{"formula": "cubic Pt(100) on top of tetragonal Mg2NF(001)", "xc": "r²SCAN+rVV10 with HSE06 band edges", "remark": "this method failed a lab check: a barrier's change between two metals on one substrate", "ΦBn [eV]": 2.07, "ΦBp [eV]": 1.60}
{"formula": "cubic TbZn(110) on top of orthorhombic Bi2S3(100)", "xc": "r²SCAN+rVV10 with HSE06 band edges", "remark": "this method failed a lab check: a barrier's change between two metals on one substrate; 4f levels left out", "ΦBn [eV]": -0.161, "ΦBp [eV]": 1.79}
{"formula": "tetragonal Pd4Se(110) on top of monoclinic Ga2Se3(010)", "xc": "r²SCAN+rVV10 with HSE06 band edges", "remark": "this method failed a lab check: a barrier's change between two metals on one substrate", "ΦBn [eV]": 1.17, "ΦBp [eV]": 0.888}
{"formula": "Pd(111)–1L-α-In2Se3 (octahedral In down) interface", "xc": "r²SCAN+rVV10 with HSE06 band edges", "remark": "the sheet didn't stay whole; this method failed a lab check: a barrier's change between two contacts, against spectra", "ΦBn [eV]": -0.173, "ΦBp [eV]": 1.71}
{"formula": "Pm-3m Sc3InN(100) on Aea2 Si2CN4(100)", "xc": "r²SCAN+rVV10 with HSE06 band edges", "remark": "this method failed a lab check: a barrier's change between two metals on one substrate", "ΦBn [eV]": 2.46, "ΦBp [eV]": 3.31}
{"formula": "hexagonal LaGa2(10-12) on top of monoclinic SrAl4O7(001)", "xc": "r²SCAN+rVV10 with HSE06 band edges", "remark": "this method failed a lab check: a barrier's change between two metals on one substrate", "ΦBn [eV]": 0.872, "ΦBp [eV]": 4.72}
{"formula": "P42/nmc Nb4O5(100) on I-42d CuInSe2(110)", "xc": "r²SCAN+rVV10 with HSE06 band edges", "remark": "this method failed a lab check: a barrier's change between two metals on one substrate", "ΦBn [eV]": -0.116, "ΦBp [eV]": 0.858}
{"formula": "Sb on a Ge(001) substrate", "xc": "r²SCAN with HSE06 band edges", "ΦBn [eV]": 0.421, "ΦBp [eV]": 0.232}
{"formula": "Er3Si5 on an AlAs(001) substrate", "xc": "r²SCAN with HSE06 band edges", "remark": "this method failed a lab check: a barrier's change between two contacts on one III–V crystal; this method failed a lab check: a barrier's change between two nitrides or other such compounds on Si or Ge; 4f levels left out", "ΦBn [eV]": 0.424, "ΦBp [eV]": 1.57}
{"formula": "hexagonal NbN(10-12) on top of tetragonal Cu2ZnSiTe4(001)", "xc": "r²SCAN+rVV10 with HSE06 band edges", "remark": "this method failed a lab check: a barrier's change between two metals on one substrate", "ΦBn [eV]": 0.445, "ΦBp [eV]": 0.433}
{"formula": "Co(0001) bonded to corundum-structured Ga2O3(0001)", "xc": "r²SCAN+rVV10 with HSE06 band edges", "ΦBn [eV]": 2.12}
{"formula": "monolayer TiS3 on IrO2(110)", "xc": "r²SCAN+rVV10 with HSE06 band edges", "remark": "the sheet didn't stay whole; this method failed a lab check: a barrier's change between two contacts, against spectra", "ΦBn [eV]": 0.132, "ΦBp [eV]": 0.983}
{"formula": "hexagonal Pr(0001) on top of tetragonal CaWO4(112)", "xc": "r²SCAN+rVV10 with HSE06 band edges", "remark": "this method failed a lab check: a barrier's change between two metals on one substrate; 4f levels left out", "ΦBn [eV]": 0.822, "ΦBp [eV]": 4.76}
{"formula": "Cu(001) bonded to PbWO4(101)", "xc": "r²SCAN+rVV10 with HSE06 band edges", "ΦBn [eV]": 1.78}
{"formula": "cubic Ag(110) on top of trigonal Ag2BaS2(10-11), coincidence cell 3", "xc": "r²SCAN+rVV10 with HSE06 band edges", "remark": "this method failed a lab check: a barrier's change between two metals on one substrate", "ΦBn [eV]": 0.576, "ΦBp [eV]": 1.41}
{"formula": "monolayer HfSe2 on Co(0001)", "xc": "r²SCAN+rVV10 with HSE06 band edges", "remark": "this method failed a lab check: a barrier's change between two contacts, against spectra", "ΦBn [eV]": 0.213, "ΦBp [eV]": 0.923}